Relaxed structures from a DFT study of Al on Cd's site at the Te core of the 30° Shockley partial in CdTe (F-43m)

They can include metastable forms and reference structures, such as a clean host or a free molecule. Learned potentials proposed many of the starting structures, and made any amorphous part.

The defect in the dipole's cell (AlCd287Te288), relaxed in r2SCAN:
576
Lattice="24.8616 -22.7179 1.0841 23.4425 22.7179 -1.3517 0 0 18.5481" pbc="T T T"
Cd 33.179 11.866 -0.659
Te 30.517 10.889 -0.55
Cd 17.074 11.743 -0.553
Te 17.117 14.606 -0.551
Te 27.884 7.086 -0.455
Cd 30.54 8.06 -0.529
Te 22.476 10.842 -0.488
Cd 25.152 11.8 -0.487
Te 25.177 14.643 -0.463
Cd 19.807 15.547 -0.473
Cd 27.852 15.614 -0.5
Cd 27.956 4.253 -0.36
Cd 22.484 7.995 -0.449
Te 19.878 18.4 -0.391
Te 27.906 18.458 -0.418
Cd 22.569 19.367 -0.37
Te 30.876 -0.511 -0.132
Cd 17.384 0.368 -0.097
Cd 25.515 0.466 -0.14
Cd 33.489 0.513 -0.131
Te 20.357 -4.253 0.128
Cd 31.103 -3.352 0.106
Cd 23.018 -3.313 0.057
Te 36.621 -4.217 0.205
Cd 36.6 -7.1 0.323
Cd 15.055 -3.248 0.336
Te 17.767 -8.036 0.35
Cd 12.412 -7.068 0.61
Cd 39.329 -3.386 0.607
Te 9.738 -8.032 0.745
Te 12.397 -4.261 0.703
Cd 7.146 -3.309 0.826
Te 39.593 -0.506 0.908
Te 47.595 -0.504 0.857
Te 7.316 -0.416 0.86
Cd 44.943 0.466 0.917
Cd 4.607 0.519 1.04
Te 4.86 3.333 1.312
Cd 7.577 4.209 1.328
Cd 39.95 4.379 1.323
Te 7.662 7.058 1.411
Te 39.925 7.182 1.409
Cd 37.235 0.759 1.58
Te 13.123 3.154 1.641
Te 37.25 3.516 1.639
Cd 10.372 7.967 1.553
Cd 34.535 8.132 1.63
Cd 13.068 11.777 1.639
Te 15.757 7.03 1.734
Te 34.53 10.945 1.65
Cd 15.783 4.171 1.788
Te 31.898 7.118 1.787
Cd 18.441 7.972 1.819
Te 18.44 10.828 1.772
Te 26.502 10.864 1.829
Cd 21.122 11.772 1.827
Cd 29.17 11.83 1.773
Te 21.155 14.621 1.845
Te 29.178 14.665 1.81
Te 21.259 3.295 1.935
Cd 31.935 4.295 1.869
Te 23.855 7.074 1.875
Cd 26.523 8.026 1.861
Cd 23.836 15.578 1.859
Te 23.9 18.423 1.94
Cd 26.578 19.4 1.913
Cd 13.642 0.291 2.044
Te 29.309 3.292 1.966
Cd 23.928 4.234 1.968
Te 18.831 -0.487 2.219
Te 26.871 -0.493 2.187
Te 34.87 -0.506 2.2
Cd 21.479 0.465 2.16
Cd 29.521 0.465 2.171
Cd 24.392 -18.442 2.442
Te 24.38 -4.256 2.381
Te 32.495 -4.272 2.439
Cd 19.006 -3.307 2.448
Cd 27.051 -3.327 2.37
Te 21.713 -19.422 2.513
Te 24.466 -15.608 2.526
Cd 27.148 -14.651 2.499
Te 27.174 -11.813 2.52
Cd 29.864 -10.891 2.536
Te 21.782 -8.028 2.543
Te 29.852 -8.044 2.491
Cd 24.454 -7.089 2.482
Cd 32.54 -7.133 2.548
Cd 35.186 -3.375 2.488
Cd 19.171 -14.616 2.623
Te 35.244 -11.888 2.617
Cd 21.82 -10.855 2.567
Te 16.364 -4.283 2.626
Te 19.144 -11.798 2.669
Te 37.945 -8.068 2.654
Cd 16.419 -7.096 2.673
Cd 13.769 -10.844 2.849
Cd 40.641 -7.162 2.849
Te 13.747 -8.03 2.913
Te 40.699 -4.295 2.923
Cd 43.411 -3.372 3.015
Cd 8.4 -7.066 3.062
Te 8.427 -4.236 3.15
Cd 11.118 -3.288 3.062
Te 43.598 -0.521 3.224
Cd 40.984 0.512 3.234
Te 11.206 -0.485 3.344
Cd 8.628 0.558 3.274
Te 3.318 -0.473 3.369
Cd 0.653 0.474 3.435
Te 41.183 3.318 3.625
Te 8.96 3.357 3.648
Cd 38.585 8.123 3.74
Cd 11.738 4.194 3.879
Te 11.705 7.049 3.898
Te 35.899 7.219 3.94
Cd 35.855 4.421 3.971
Te 14.409 10.828 3.974
Cd 33.173 11.882 3.973
Te 17.212 3.28 4.146
Cd 14.405 7.959 4.052
Cd 30.54 8.061 4.107
Te 22.477 10.848 4.149
Te 30.517 10.89 4.086
Cd 17.094 11.764 4.088
Cd 25.153 11.8 4.149
Te 17.126 14.623 4.087
Cd 27.845 15.61 4.135
Te 33.285 3.321 4.195
Cd 19.884 4.223 4.244
Te 19.814 7.068 4.151
Te 27.884 7.086 4.18
Cd 22.492 8.004 4.19
Te 25.171 14.641 4.174
Cd 19.817 15.556 4.166
Te 19.885 18.408 4.247
Te 27.894 18.447 4.219
Te 25.301 3.295 4.297
Cd 27.955 4.253 4.276
Cd 22.577 19.373 4.267
Te 14.914 -0.505 4.536
Te 22.854 -0.48 4.488
Te 30.875 -0.509 4.505
Cd 25.509 0.465 4.49
Cd 33.489 0.514 4.507
Cd 17.543 0.473 4.569
Te 25.714 -19.409 4.748
Cd 28.399 -18.437 4.737
Te 28.421 -4.266 4.7
Cd 23.021 -3.309 4.693
Cd 31.1 -3.349 4.741
Cd 20.424 -18.435 4.84
Te 28.492 -15.601 4.805
Cd 31.199 -14.696 4.825
Te 31.218 -11.843 4.848
Cd 25.83 -10.87 4.839
Te 25.806 -8.032 4.804
Cd 28.487 -7.109 4.803
Te 20.363 -4.258 4.764
Te 36.622 -4.218 4.84
Te 20.468 -15.606 4.933
Cd 23.146 -14.647 4.851
Te 23.151 -11.814 4.883
Cd 33.916 -10.927 4.937
Te 33.917 -8.059 4.873
Cd 20.431 -7.084 4.863
Cd 15.029 -3.292 4.95
Cd 17.8 -10.857 4.995
Te 17.766 -8.039 4.987
Cd 36.6 -7.102 4.957
Te 15.118 -11.781 5.155
Cd 39.331 -3.387 5.244
Cd 12.417 -7.093 5.257
Te 9.729 -8.017 5.372
Te 12.395 -4.285 5.365
Cd 7.126 -3.281 5.492
Te 39.598 -0.507 5.547
Te 47.612 -0.499 5.482
Cd 44.958 0.464 5.546
Te 7.258 -0.443 5.567
Cd 4.617 0.511 5.719
Cd 12.498 0.308 5.854
Te 4.885 3.338 5.955
Cd 7.607 4.258 5.987
Cd 39.951 4.381 5.96
Te 39.926 7.184 6.046
Te 7.664 7.104 6.077
Cd 37.24 0.758 6.219
Te 13.039 3.168 6.191
Cd 10.385 7.966 6.239
Te 37.252 3.515 6.276
Cd 34.531 8.141 6.266
Te 34.525 10.954 6.284
Cd 13.068 11.795 6.28
Cd 15.754 4.078 6.444
Te 15.741 6.97 6.375
Te 31.896 7.119 6.424
Te 18.435 10.812 6.411
Cd 29.17 11.83 6.41
Te 29.176 14.662 6.445
Cd 31.934 4.296 6.506
Te 23.862 7.078 6.512
Cd 18.412 7.951 6.461
Cd 26.53 8.027 6.498
Te 26.502 10.864 6.466
Cd 21.115 11.764 6.466
Te 21.152 14.615 6.484
Cd 23.832 15.576 6.497
Cd 26.578 19.399 6.548
Te 21.273 3.299 6.577
Te 29.308 3.293 6.603
Cd 23.938 4.239 6.608
Te 23.898 18.421 6.58
Te 26.865 -0.492 6.822
Te 34.872 -0.505 6.836
Cd 21.523 0.47 6.806
Cd 29.516 0.465 6.808
Te 18.883 -0.48 6.883
Te 24.379 -4.254 7.019
Cd 27.051 -3.326 7.009
Te 21.716 -19.423 7.146
Cd 24.396 -18.445 7.073
Cd 27.156 -14.653 7.127
Te 29.854 -8.045 7.123
Cd 24.453 -7.088 7.12
Te 32.495 -4.269 7.073
Cd 35.187 -3.375 7.123
Cd 18.994 -3.308 7.071
Te 24.473 -15.609 7.158
Te 27.177 -11.814 7.153
Cd 21.821 -10.853 7.206
Cd 29.868 -10.893 7.161
Te 21.78 -8.025 7.182
Cd 32.541 -7.129 7.177
Cd 19.172 -14.615 7.261
Te 35.25 -11.882 7.269
Te 19.144 -11.797 7.307
Te 37.948 -8.053 7.293
Cd 16.42 -7.082 7.306
Te 16.357 -4.276 7.264
Cd 13.769 -10.849 7.488
Cd 40.646 -7.155 7.487
Te 13.753 -8.037 7.561
Te 40.704 -4.288 7.562
Cd 8.401 -7.073 7.705
Cd 43.417 -3.366 7.652
Cd 11.083 -3.218 7.678
Te 8.421 -4.251 7.797
Te 43.613 -0.516 7.86
Cd 8.64 0.426 7.913
Cd 40.995 0.511 7.869
Te 3.288 -0.474 8.028
Cd 0.632 0.48 8.082
Te 11.227 -0.488 8.175
Te 8.931 3.28 8.296
Te 41.186 3.318 8.261
Cd 38.586 8.124 8.378
Cd 11.704 4.039 8.527
Te 11.713 6.948 8.548
Cd 35.854 4.421 8.605
Te 35.899 7.219 8.572
Te 14.404 10.817 8.605
Cd 33.173 11.884 8.613
Cd 14.384 7.946 8.67
Cd 30.541 8.063 8.746
Te 30.517 10.891 8.725
Cd 17.089 11.759 8.721
Te 17.125 14.62 8.724
Te 17.202 3.23 8.79
Te 33.285 3.321 8.831
Te 19.814 7.056 8.783
Te 27.885 7.089 8.82
Cd 22.49 8 8.824
Te 22.478 10.845 8.786
Cd 25.153 11.8 8.785
Te 25.173 14.642 8.811
Cd 19.816 15.556 8.802
Cd 27.846 15.612 8.768
Te 25.305 3.296 8.938
Cd 19.857 4.207 8.872
Cd 27.958 4.255 8.915
Te 19.887 18.408 8.886
Te 27.899 18.45 8.857
Cd 22.578 19.375 8.906
Te 14.858 -0.553 8.98
Te 22.866 -0.479 9.143
Te 30.874 -0.511 9.14
Cd 25.52 0.467 9.134
Cd 33.488 0.513 9.142
Cd 17.448 0.376 9.207
Te 28.423 -4.271 9.335
Cd 23.016 -3.311 9.331
Te 25.712 -19.404 9.384
Cd 28.4 -18.434 9.353
Te 28.487 -15.594 9.444
Te 25.809 -8.034 9.438
Cd 28.492 -7.115 9.439
Te 20.355 -4.25 9.399
Cd 31.102 -3.352 9.379
Cd 20.427 -18.436 9.474
Cd 31.181 -14.66 9.471
Cd 23.154 -14.65 9.484
Te 23.156 -11.816 9.518
Te 31.214 -11.814 9.491
Cd 25.836 -10.872 9.474
Te 33.916 -8.038 9.51
Cd 20.428 -7.075 9.502
Te 36.623 -4.211 9.478
Te 20.473 -15.608 9.568
Cd 17.799 -10.852 9.632
Cd 33.911 -10.899 9.568
Te 17.764 -8.034 9.624
Cd 36.602 -7.093 9.597
Cd 15.048 -3.246 9.622
Te 15.119 -11.781 9.796
Cd 12.415 -7.078 9.895
Cd 39.332 -3.383 9.88
Te 9.73 -8.015 10.018
Te 12.4 -4.279 9.975
Cd 7.13 -3.272 10.13
Te 47.618 -0.498 10.139
Te 39.596 -0.503 10.178
Cd 44.962 0.465 10.192
Te 7.245 -0.437 10.286
Cd 4.604 0.514 10.357
Te 4.868 3.343 10.588
Cd 7.582 4.269 10.578
Cd 39.952 4.378 10.595
Te 7.656 7.112 10.707
Te 39.927 7.182 10.682
Cd 10.373 7.988 10.819
Cd 37.236 0.759 10.852
Te 13.12 3.172 10.893
Te 37.251 3.517 10.911
Cd 34.535 8.132 10.901
Te 34.531 10.945 10.916
Cd 13.072 11.789 10.913
Te 15.765 7.035 11.005
Te 18.445 10.833 11.047
Cd 29.172 11.835 11.048
Cd 15.779 4.174 11.052
Cd 31.936 4.295 11.143
Te 31.898 7.118 11.061
Cd 18.446 7.977 11.094
Cd 26.526 8.03 11.136
Te 26.504 10.868 11.104
Cd 21.126 11.776 11.102
Te 21.159 14.626 11.121
Te 29.181 14.671 11.081
Cd 23.84 15.582 11.134
Te 21.265 3.299 11.209
Te 29.309 3.292 11.24
Cd 23.932 4.239 11.243
Te 23.858 7.078 11.151
Te 23.906 18.428 11.219
Cd 26.585 19.405 11.182
Cd 13.626 0.311 11.295
Cd 21.508 0.472 11.447
Cd 29.522 0.465 11.445
Te 18.867 -0.488 11.524
Te 26.872 -0.493 11.463
Te 34.87 -0.505 11.473
Cd 27.053 -3.328 11.643
Cd 24.394 -18.443 11.707
Te 24.381 -4.256 11.653
Te 32.495 -4.271 11.713
Cd 19.012 -3.31 11.726
Te 21.715 -19.422 11.785
Te 24.473 -15.608 11.799
Cd 27.157 -14.651 11.767
Te 27.178 -11.812 11.794
Cd 21.822 -10.856 11.838
Cd 29.869 -10.893 11.815
Te 21.783 -8.028 11.814
Te 29.853 -8.045 11.767
Cd 24.455 -7.09 11.754
Cd 32.541 -7.132 11.824
Cd 35.186 -3.374 11.762
Cd 19.173 -14.617 11.893
Te 35.248 -11.868 11.893
Te 19.145 -11.799 11.94
Te 37.948 -8.057 11.929
Te 16.37 -4.284 11.907
Cd 16.421 -7.097 11.951
Cd 13.77 -10.844 12.128
Cd 40.645 -7.156 12.123
Te 13.75 -8.031 12.2
Te 40.701 -4.29 12.198
Cd 8.401 -7.054 12.344
Cd 43.413 -3.369 12.288
Cd 11.13 -3.29 12.319
Te 8.433 -4.223 12.447
Te 43.601 -0.518 12.494
Cd 40.985 0.512 12.505
Te 11.196 -0.48 12.624
Cd 8.615 0.566 12.563
Te 3.322 -0.469 12.698
Cd 0.655 0.476 12.736
Te 41.184 3.318 12.898
Te 8.949 3.365 12.912
Cd 38.587 8.12 13.014
Cd 11.725 4.198 13.123
Cd 35.855 4.42 13.243
Te 11.703 7.052 13.164
Te 35.9 7.218 13.211
Te 14.408 10.828 13.247
Cd 33.18 11.869 13.242
Cd 14.405 7.959 13.316
Te 17.21 3.278 13.413
Te 19.814 7.068 13.428
Cd 30.541 8.062 13.381
Te 22.481 10.852 13.424
Te 30.519 10.891 13.361
Cd 17.093 11.764 13.361
Cd 25.157 11.809 13.423
Te 17.125 14.623 13.362
Te 25.183 14.652 13.449
Cd 19.816 15.555 13.44
Cd 27.858 15.628 13.404
Te 33.286 3.321 13.469
Cd 19.882 4.223 13.516
Te 27.885 7.088 13.455
Cd 22.493 8.008 13.465
Te 19.882 18.407 13.522
Te 27.92 18.473 13.493
Cd 22.573 19.371 13.541
Te 25.302 3.296 13.572
Cd 27.956 4.254 13.551
Te 14.897 -0.501 13.812
Te 22.864 -0.481 13.777
Te 30.876 -0.509 13.78
Cd 17.53 0.472 13.845
Cd 25.518 0.466 13.769
Cd 33.49 0.514 13.781
Te 25.706 -19.405 14.023
Cd 28.385 -18.428 13.979
Te 20.371 -4.263 14.041
Te 28.421 -4.266 13.973
Cd 23.027 -3.311 13.968
Cd 31.101 -3.349 14.016
Cd 20.425 -18.435 14.111
Te 28.489 -15.594 14.086
Cd 31.197 -14.691 14.127
Cd 23.147 -14.647 14.119
Te 31.218 -11.839 14.138
Cd 25.83 -10.87 14.11
Te 25.806 -8.033 14.076
Cd 20.436 -7.088 14.137
Cd 28.487 -7.109 14.077
Te 36.621 -4.218 14.115
Te 20.468 -15.607 14.205
Te 23.152 -11.815 14.155
Cd 33.916 -10.926 14.216
Te 33.916 -8.059 14.151
Cd 36.599 -7.102 14.233
Cd 15.041 -3.285 14.225
Cd 17.803 -10.86 14.268
Te 17.771 -8.043 14.262
Te 15.12 -11.784 14.432
Cd 12.422 -7.075 14.538
Cd 39.329 -3.387 14.518
Te 9.742 -8.028 14.638
Te 12.396 -4.26 14.647
Cd 7.16 -3.272 14.795
Te 39.595 -0.506 14.817
Te 47.595 -0.501 14.765
Cd 44.942 0.467 14.823
Te 7.34 -0.374 15.036
Cd 4.621 0.522 15.036
Cd 12.474 0.348 15.097
Te 4.85 3.345 15.224
Cd 7.568 4.22 15.222
Cd 39.951 4.378 15.233
Te 39.926 7.182 15.319
Te 7.665 7.06 15.371
Cd 37.237 0.758 15.49
Te 13.029 3.173 15.451
Te 37.251 3.515 15.549
Cd 10.383 7.945 15.51
Cd 34.534 8.134 15.539
Te 15.731 6.964 15.647
Te 34.529 10.948 15.556
Cd 13.063 11.782 15.555
Cd 15.762 4.076 15.712
Te 31.897 7.119 15.697
Cd 18.406 7.945 15.736
Te 18.43 10.807 15.685
Te 26.499 10.863 15.74
Cd 21.111 11.759 15.741
Cd 29.167 11.823 15.684
Te 29.169 14.658 15.718
Cd 31.935 4.295 15.78
Te 23.858 7.075 15.787
Cd 26.527 8.025 15.772
Te 21.15 14.611 15.758
Cd 23.831 15.569 15.771
Cd 26.572 19.378 15.819
Te 21.268 3.296 15.851
Te 29.308 3.292 15.877
Cd 23.934 4.236 15.881
Te 23.893 18.415 15.853
Te 26.869 -0.492 16.1
Te 34.871 -0.506 16.111
Cd 21.511 0.467 16.085
Cd 29.519 0.465 16.083
Te 18.868 -0.486 16.161
Cd 24.389 -18.442 16.346
Te 24.382 -4.256 16.295
Te 32.494 -4.27 16.348
Cd 19.002 -3.314 16.345
Cd 27.053 -3.326 16.283
Te 21.711 -19.422 16.423
Te 24.465 -15.608 16.434
Cd 27.146 -14.65 16.401
Te 27.173 -11.812 16.43
Cd 29.862 -10.889 16.443
Te 29.851 -8.042 16.401
Cd 24.455 -7.09 16.393
Cd 35.186 -3.376 16.398
Cd 19.172 -14.618 16.533
Te 35.245 -11.902 16.546
Cd 21.822 -10.856 16.479
Te 21.783 -8.029 16.457
Cd 32.539 -7.13 16.454
Te 16.363 -4.279 16.536
Te 19.145 -11.8 16.581
Te 37.943 -8.065 16.568
Cd 16.427 -7.088 16.581
Cd 13.77 -10.848 16.762
Te 13.757 -8.034 16.834
Cd 40.64 -7.161 16.762
Te 40.698 -4.294 16.836
Cd 43.409 -3.37 16.926
Cd 8.405 -7.135 16.973
Cd 11.07 -3.245 16.967
Te 8.435 -4.302 17.068
Te 43.599 -0.519 17.134
Cd 40.984 0.511 17.143
Al 8.639 0.432 17.243
Te 3.265 -0.49 17.303
Te 11.067 -0.445 17.417
Cd 0.61 0.484 17.36
Te 8.898 3.109 17.536
Te 41.183 3.317 17.536
Cd 38.586 8.122 17.651
Cd 11.735 3.98 17.82
Te 11.685 6.89 17.824
Te 35.899 7.219 17.848
Cd 35.854 4.421 17.88
Cd 14.361 7.911 17.946
Te 14.39 10.788 17.88
Te 17.189 3.224 18.064
Te 33.285 3.321 18.105
Cd 19.851 4.198 18.147
Te 19.807 7.048 18.057
Te 14.778 -0.561 18.222
Te 25.302 3.295 18.211
Te 22.861 -0.482 18.416
Cd 28.384 -18.425 18.634
Te 28.423 -4.268 18.611
Te 25.703 -19.403 18.661
Te 28.476 -15.592 18.72
Cd 31.174 -14.672 18.749
Te 25.807 -8.034 18.715
Cd 28.489 -7.112 18.714
Cd 20.424 -18.436 18.751
Te 20.468 -15.608 18.844
Cd 23.147 -14.649 18.761
Te 23.152 -11.816 18.794
Te 31.212 -11.827 18.766
Cd 25.831 -10.871 18.75
Cd 33.909 -10.909 18.843
Te 33.913 -8.048 18.784
Cd 20.431 -7.078 18.776
Cd 17.801 -10.855 18.906
Te 15.12 -11.782 19.068
